Simulation summary

r2SCAN ΔSCF on r2SCAN+rVV10 geometries run on hydroxylated wz-ZnO(0001) (5.6 μ-OH nm⁻²), surface Zn atom (bonded to H and 3 O; 1.0 Å below the adsorbate-free surface's top heavy atom) beside reacted SiHMe3 (split into C3H9Si (on O) and H (on Zn)), surface coverage 0.92 nm⁻² (remark: its lab check passed, but had no case like this; the slab has an unscreened polarization field; the slab's own field lowers the top's lines by roughly 0.2 eV against the substrate's; other products may be lower) finished: Zn 2p3/2 core-level shift with respect to the substrate line = -0.08 eV, initial-state Zn 2p3/2 chemical shift referenced to the substrate signal = 0.16 eV